Simulation summary

When VS (space group P-6m2, #187) is calculated with RPA@r2SCAN, the formation enthalpy is -1.06 eV/atom. In experiments on VS (B8, P63/mmc), the formation enthalpy is -188 kJ/mol (298 K).

We ran HSE06+D3 on SiSSe (space group Ima2, #46) (4 GPa) and found that its length of lattice vector a is 5.550 Å, its b is 9.063 Å, its unit-cell parameter c is 5.356 Å, its density is 3.430 g cm⁻³, its average nearest-neighbor distance ⟨d_NN⟩ is 2.162 Å and its minimum first-shell distance around S is 2.119 Å. Experimentally, SiSSe (phase not stated) at ambient pressure has a density of 2.67 g/cm³ (orthorhombic, shock-synthesised, X-ray density).

When LiBa2CuBi2 (space group P-6m2, #187) is calculated with PET-MAD-S 1.6+D3(BJ) (machine-learned potential), the volume is 31.2 Å³/atom.

When Cu3Au-type TiPt3 (uniaxial strain ∥ [111]: -1%) is calculated with hybrid DFT (HSE06), the lowest Γ-point phonon frequency excluding acoustic modes (imaginary reported as negative) is 100.2 cm⁻¹.

When Mg3Cd3SeTe5 (space group P3m1) is calculated with DFT-PBEsol, the formation enthalpy is -0.64 eV/atom.

We ran DFT-PBEsol on HfZrGeN (space group P-6m2) (on the lattice of HfZrSnN) and found that its electronic density of states near the Fermi level (within about 0.2 eV) is 0.391 states/eV per atom.

When Zr4CN3 (space group P-3m1, #164) is calculated with DFT-PBEsol, the bulk modulus K is 253 GPa.

We ran DFT-PBEsol on Zn2PCl2 (space group C2/m, #12) (remark: without LO-TO splitting) and found that its highest phonon wavenumber at q = 0 (without LO–TO splitting) is 439 cm⁻¹.